First-principles data

compound, symmetry, case, functional, remark, result
gold at the Mo(110)//bcc Ta(110) coincidence interphase boundary, -, "1 solute per 0.63 nm², 9:8 surface unit cell match, twist angle 19.5°, Ta strain 1.1% and 1.1%", r²SCAN, "not checked against measurements; an idealized interface, with no sites tried inside the Ta; an atom of the conductor has entered the other material", free-surface segregation energy from a substitutional site in bulk Mo (negative if bound) (solute on the Ta fracture surface) -3.47 eV
monoclinic HfO2, P21/c, "Mg on Hf's site next to S on O's site, in its lowest form at each charge", DD-r2SCAN, not checked against measurements, "lowest principal value of the elastic dipole (positive if it expands the crystal) (charge +2, Fermi level at the valence band top) 4.0 eV; middle principal value of the elastic dipole (positive if it expands the crystal) (charge +2, Fermi level at the valence band top) 13.0 eV; highest principal value of the elastic dipole (positive if it expands the crystal) (charge +2, Fermi level at the valence band top) 14.4 eV"
amorphous Ga-Zn-O with Ga:Zn = 1:2, -, "O atom (neighbours Ga at 1.87 Å (which has 4 O), Zn at 1.89 Å (4 O), Zn at 2.02 Å (4 O)), quenched sample #4, defects: none, rearranged to lower energy, broadening: 1 eV, energy calibration: measured ZnO peak", LAK with a full core hole on r2SCAN geometries, such values missed their lab check; a learned potential made the glass, onset of the O K-edge absorption (where the cross-section reaches 0.25 Mb) 531.84 eV; centroid of the O K-edge absorption (over 528 to 548 eV) 538.30 eV; peak energy of the O K-edge absorption (1st of 4 peaks) 534.1 eV; peak energy of the O K-edge absorption (2nd of 4 peaks) 536.8 eV; peak energy of the O K-edge absorption (3rd of 4 peaks) 539.9 eV; peak energy of the O K-edge absorption (4th of 4 peaks) 543.9 eV
bilayer of PtSSe (Se-Pt-S from the bottom) on PtSSe (S-Pt-Se from the bottom) in AbC CaB stacking, -, "stacking order: bottom → top, anions: uppercase", HSE06-D3(BJ) on r2SCAN+rVV10 geometries, "not checked against measurements; sensitive to the layer spacing, which this method didn't relax", energy relative to AbC AbC stacking 165.58 meV per unit cell
dissociation of Ta(CH₃)₃(NH₃)Cl₂* into Ta(CH₃)₃(NH₂)Cl₂* and H* on N-terminated ε-TaN(101̄1), -, -, r2SCAN+rVV10//rev-vdW-DF2, "the same calculation in rev-vdW-DF2 missed its lab check; the barrier may be far too high, as the path may not begin at the reactant's lowest pose; only an estimate, as no saddle converged; further bonds break past the saddle", activation barrier from the adsorbed reactant 1.43 eV
Al(C₂H₅)Cl₂ on the θ-CuAl₂(101) surface terminated by Al and Cu, -, -, optB88-vdW//rev-vdW-DF2, the same calculation in rev-vdW-DF2 missed its lab check, "adsorption energy (negative if bound) -1.54 eV; formation energy (against Al(s), CH4(g), HCl(g) and H2(g)) -2.55 eV"
MgO, Fm-3m, "C on O's site, net spin 1 μB at charge +3 and 2 μB at charge +2, in a metastable form at charge +2", HSE06 + one-dimensional multiphonon theory, "it has rearranged away from the named sites; one charge is never the lowest (negative U); a lower electronic state was found; from an extrapolated curve; such values missed their lab check badly, and real capture can be far faster", direct multiphonon capture cross-section at 300 K (electron capture at charge +3) 2.9e-14 cm²; direct multiphonon capture cross-section at 150 K (electron capture at charge +3) 2.5e-14 cm²; direct multiphonon capture cross-section at 450 K (electron capture at charge +3) 4.3e-14 cm²; direct multiphonon capture coefficient at 300 K (electron capture at charge +3) 5.7e-07 cm³/s; activation energy of the capture cross-section near 300 K (electron capture at charge +3) 0.02 eV
wurtzite AlN, -, "W substituting for Al (W_Al), charge +2, spin 1/2, about Cs symmetry, nucleus: W with 4 N at 1.90 to 1.96 Å, part of the defect and with the most spin", HSE06, -, net spin on the atom (in its Voronoi cell) 0.710 electrons; net s spin on the atom (in its PAW sphere) 0.050 electrons; net p spin on the atom (in its PAW sphere) 0.001 electrons; net d spin on the atom (in its PAW sphere) 0.676 electrons
hydroxylated α-Al₂O₃(0001) slab bearing 15.3 bridging OH per square nanometer of surface, -, "band of the O-H stretch of hydrogen-bonded OH bonded to two Al and Hf (one mode per cell) at the reacting site after the step O-H* + O-Hf(OH)3* → (O)2Hf(OH)2* + H2O (earlier: HfCl4 binds at O-H and loses Cl as HCl, then H2O replaces the grafted group's Cl with OH, releasing HCl (three times)), 1.4 nm² per periodic cell", rev-vdW-DF2, not checked against measurements; the product may have lower forms, "infrared intensity (per cell, field normal to the surface) 1.3 km/mol"
SnF₄ bulk, I4/mmm, etch reaction SnF4(s) + 2 CH3SH(g) → SnF2(SCH3)2(g) + 2 HF(g), RPBE//r2SCAN+rVV10, only r2SCAN+rVV10 has a lab check's verdict, overall reaction energy per atom removed -0.16 eV
wurtzite ZnO, -, "Al-Cu pair (Al_Zn–Cu_Zn), charge 0, C1 symmetry, local vibrational mode: the 2nd highest of 7, mainly a stretch of O-Al", r²SCAN, "its lab check passed, but had no case like this; the structure may be metastable in r2SCAN", harmonic wavenumber 684 cm-1; harmonic wavenumber (¹⁸O in place of ¹⁶O at an O 1.79 Å from the defect's Al) 674 cm-1
"HfO₂ (orthorhombic, Pbcn, non-polar) with 3.12% of the O sites left vacant without charge compensation", -, "sharing the in-plane lattice of the polar phase's (111) film at +2% biaxial strain, in the orientation where its own energy is lowest, Hf₃₂O₆₂ computational cell", r2SCAN+rVV10, -, volume per cation site 35.51 Å³; mean in-plane stress (positive if tensile) 1.7 GPa
"loss of one H atom from adsorbed CH₃CH₂CCHCHCHCH to the Co/Si-terminated CoSi₂(110) surface, leaving CH₃CH₂CCHCCHCH* and H*", -, -, rev-vdW-DF2, not checked against measurements, reaction energy (each species adsorbed separately) -0.73 eV
beta-Si₃N₄ (101̄0) (clean surface), -, "surface N atom (bonded to 3 Si; 2.0 Å below the adsorbate-free surface's top heavy atom; N-Si 1.75 to 1.77 Å; one of 2 alike) beside intact adsorbed SiMe3(NMe2), adsorbate coverage of 0.76 per nm²", r2SCAN on r2SCAN+rVV10 geometries, a bond of the surface opens, "Bader charge of N (ground state) -2.32 e; Bader charge of N (with the core hole, counting its charge) -1.75 e"
hexagonal La2O3, P-3m1, "Ge on La's site next to a vacancy of La, charge -2, atom: O with 3 La at 2.28 to 2.30 Å, 2.5 Å from the defect", PBEsol ΔSCF on r2SCAN geometries, such values missed their lab check, core-level O 1s binding-energy shift (relative to the same site in the perfect crystal) -0.60 eV; core-level O 1s binding-energy shift (relative to the mean over O's sites in the perfect crystal) -0.47 eV
carbon substituting for oxygen together with added hydrogen near the amorphous HfO₂/amorphous In₃GaZn₂O₈ interface, -, "a-In₃GaZn₂O₈ side of interface 1, d = 0.5 Å", HISS, one site in one model; shallow levels aren't counted; the passivant doesn't stay bonded at the defect; the defect moves or rebonds away from this site; includes a wider rearrangement of the stack, stable charge with the Fermi level at the VBM of amorphous In3GaZn2O8 7 e; stable charge with the Fermi level at the CBM of amorphous In3GaZn2O8 -1 e
HCl adsorbed on Al/Co-terminated CoAl(110) precovered with 7.7 Cl per nm², -, 0.91 nm² cell, rev-vdW-DF2, this method missed its lab check on clean surfaces, adsorption energy (negative if bound) -0.21 eV; change in adsorption energy from the clean surface (positive if weaker) 0.05 eV
"Te-substituted diamond (Fd-3m, Te/(Te+C) = 1.56%, Te content 2.8×10²¹ cm⁻³)", -, "neutral dopant in a 3m configuration, repeated periodically, cell clamped at the dopant-free r2SCAN lattice, SO coupling ignored", LAK on r2SCAN geometries, "not checked against measurements; another form is close in energy, and other methods may prefer it", theoretical mean energy of the impurity band in the gap (above the valence band edge) 3.89 eV; theoretical bottom of the impurity band in the gap (above the valence band edge) 3.42 eV; theoretical top of the impurity band in the gap (above the valence band edge) 4.11 eV; filling of the impurity band in the gap 100 %; share on Te of the impurity band in the gap 36 %; share on Te's neighbors of the impurity band in the gap 32 %
amorphous carbon hydrogenated to 36 at.% H (model composition C₉₆H₅₄), -, "reaction C-C + HBr → C-Br + H-C of one molecule with one C-C bond, at one representative 1.58 Å bond, attacked C coordinated to 2 H and 2 C, leaving C coordinated to 1 H and 3 C at 101°, 106° and 113° to that bond", PBE0-D3(BJ) on r2SCAN+rVV10 geometries, not checked against measurements; the glass is a bond-switching model, energy of the molecule beside the bond before it reacts (relative to the free gas and the empty glass) 0.67 eV
amorphous In-Ga-Zn oxide (In:Ga:Zn = 5:1:6), -, "17 O atoms (those within 4 Å of the defect) at an O vacancy with one H 3.2 Å away (charge -1; as H on metal; the missing O was bonded to 1 In, 1 Ga and 1 Zn; the metals nearest to the vacant site are In at 1.7 Å, In at 2.0 Å, In at 2.3 Å, Zn at 2.3 Å and Zn at 3.7 Å)", r²SCAN, "not checked against measurements; a learned potential made the glass; the structure isn't a minimum in HSE06; metals trap two of the electrons, and in HSE06 such forms are almost never as stable as charge +1; without the cell's charged background, about 0.2 eV higher per unit of positive charge", mean initial-state O 1s binding-energy shift (relative to the same atoms without the defect) -0.04 eV
amorphous 1:2:1 indium-gallium-zinc oxide, -, "H atom (of a hydroxyl; nearest O at 0.974 and 1.70 Å; its O has Zn at 1.98 Å (which has 4 O), Zn at 2.07 Å (4 O)) at interstitial H (charge -1; as a hydroxyl; nearest metals Zn at 2.5 Å, Zn at 2.5 Å, Ga at 2.6 Å, Ga at 2.6 Å and Ga at 2.9 Å)", HSE06 on r2SCAN geometries, "such values missed their lab check, which had only other elements; a learned potential made the glass; metals trap two of the electrons, and in HSE06 such forms are almost never as stable as charge +1; includes a lasting rearrangement of the glass", quadrupole coupling C_Q of ²H 0.257 MHz; field-gradient asymmetry η 0.04
"diamond(001)-2×1, otherwise covered with H", -, "reaction SiH2(g) → SiH2* (addition to dangling bonds; one Si atom bonds to the bare site) at a bare C atom, with an H-terminated C neighbour, 1.01 nm² supercell", HSE06-D3(BJ)//r2SCAN+rVV10, not checked against measurements; a structure isn't fully relaxed, reaction energy (from the separated reactants to the product) -3.14 eV
wet-etch cleavage of the Si-C bond of SiF₃-CH₂NH₂ by HF in water (cluster stand-in for an as-deposited or plasma-exposed low-k film), -, "explicit solvation by 3 further H2O, 1 mol dm⁻³ etchant, by an associative mechanism", B3LYP-D4/C-PCM, this method missed its lab check, Gibbs energy rise at 25 °C (between the two points that set ωB97M-V's barrier) 133.1 kJ/mol
amorphous Ga-Zn-O with Ga:Zn = 5:1, -, "Ga atom (with a share of the trapped electrons; neighbours O at 1.86, 1.89 and 1.90 Å; nearest metal Ga at 2.35 Å; 1.77 Å from the defect) at an O vacancy holding one H (charge -1; as H on metal; the missing O was bonded to 3 Ga; nearest metals Ga at 1.8 Å, Ga at 1.8 Å, Ga at 1.9 Å, Zn at 3.6 Å and Ga at 3.6 Å)", r²SCAN, "not checked against measurements; a learned potential made the glass; metals trap two of the electrons; without the cell's charged background, about 0.2 eV higher per unit of positive charge; with the core hole its sign may differ", initial-state Ga 1s binding-energy shift (relative to its element's mean in the defect-free film) -0.49 eV; initial-state Ga 1s binding-energy shift (relative to the same atom without the defect) -0.18 eV
diamond cubic Si, -, "Te-Te pair (Te_Si–Te_Si), charge +1, spin 1/2, about C3v symmetry, nucleus: Si with 4 Si at 2.35 to 2.36 Å, 5.73 Å from the atom with the most spin, mean of 6 alike", DD-PBE0 on HSE06 geometries, probably depends on the cell's size; the isotropic part lacks core polarization, isotropic ²⁹Si hyperfine coupling a -17.2 MHz; axial ²⁹Si hyperfine coupling b (A∥ = a + 2b) -0.31 MHz
amorphous SiO2 between TaN(001) electrodes with 4.0 more O per nm², -, Ta atom (bonded to 5 N at 2.18 to 2.34 Å; 1.9 Å from the defect's centre; 4.4 Å into the electrode from the electrode's other outer plane) at an N vacancy (4.4 Å into the electrode from the electrode's outer plane) in a stack, LAK ΔSCF on r2SCAN geometries, atoms' shifts narrowly missed their lab check; one small model of the interface, "difference of the Ta 4f binding energy from that of gaseous TaF5 (the solid's counted from the Fermi level, and the gas's from the vacuum level) -12.12 eV; core-level Ta 4f binding-energy shift (relative to the mean line inside the electrode without the defect) -0.38 eV"
reaction Hf(N(CH3)2)3(NH3)(Cp)* → Hf(N(CH3)2)2(NH3)(Cp)* + N(CH3)2* on Hf/N-terminated HfN(100), -, -, harmonic transition-state theory on optB88-vdW//rev-vdW-DF2, the same calculation in rev-vdW-DF2 missed its lab check on barriers, "log10 of the forward rate constant in s⁻¹ (200 °C) 6.8; log10 of the forward rate constant in s⁻¹ (300 °C) 7.9; log10 of the forward rate constant in s⁻¹ (400 °C) 8.7; log10 of the backward rate constant in s⁻¹ (300 °C, per site at unit coverages) 1.0"
"h-BN-like ZnO with 25% Ca substitution on the cation sublattice, layers constrained to be planar", -, "epitaxial constraint: wurtzite-phase (0001), biaxial strain 0%, single quasirandom configuration, Zn₃₆Ca₁₂O₄₈", r2SCAN+rVV10, -, volume per cation site 23.51 Å³; c/a ratio 1.418; mean in-plane stress (positive if tensile) -11.5 GPa
α-cristobalite SiO2(101) with 4.9 single silanols per nm², -, "reaction O-WF5* + AlMe3 → O-WMeF4* + AlMe2F (ligand swap with a co-reactant; following O-H* + WF6 → O-WF5* + HF; the grafted W is bonded to one O of the surface), 1.63 nm² cell", r2SCAN+rVV10, -, length of the new W-C bond in the product 2.11 Å
bare anatase TiO2(101), -, "N atom (in C4H12HfN2; bonded to 2 C and Hf) of the adsorbed product of the step Hf(NMe2)3* → Hf(NMe2)2* + NMe2* (earlier: Hf(NMe2)4 dissociates at its bond to NMe2), coverage 0.86 per nm²", r2SCAN ΔSCF on r2SCAN+rVV10 geometries, "its lab check passed, but had no case like this; the product may have lower forms", "core-level N 1s binding energy (from the vacuum level of the adsorbate-free surface, calibrated to one measured line) 402.96 eV"
amorphous 2:1:3 indium-gallium-zinc oxide, -, O atom (of those within 4 Å) whose 1s level changes most at an O vacancy (charge 0), LAK ΔSCF on r2SCAN geometries, not checked against measurements; a learned potential made the glass; some sites may ionize in a larger cell; some sites include a lasting rearrangement of the glass, "core-level O 1s binding-energy shift (relative to its element's mean in the defect-free film, mean over 27 sites) -0.16 eV; core-level O 1s binding-energy shift (relative to its element's mean in the defect-free film, lowest of 27 sites) -1.14 eV; core-level O 1s binding-energy shift (relative to its element's mean in the defect-free film, highest of 27 sites) 0.59 eV; scatter (1σ) of the core-level O 1s binding-energy shift (over 27 sites) 0.44 eV; core-level O 1s binding-energy shift (relative to its element's mean in the defect-free film, mean over the 3 sites where it's bonded to 2 In and 1 Ga) -0.04 eV; core-level O 1s binding-energy shift (relative to its element's mean in the defect-free film, mean over the 4 sites where it's bonded to 2 In and 2 Zn) -0.37 eV"
4H-SiC, -, "vacancy-F pair (Vac_Si–Fᵢ), hexagonal Si site, spin moment 0 μB in charge state +1 and 1 μB in charge state 0", r²SCAN, "the same atoms are lower as another defect; the spin is unsure; such barriers missed their lab check, and real ones can be far lower", classical capture barrier from the configuration-coordinate curves (hole capture at charge 0) 0.04 eV; Marcus capture barrier (hole capture at charge 0) 0.04 eV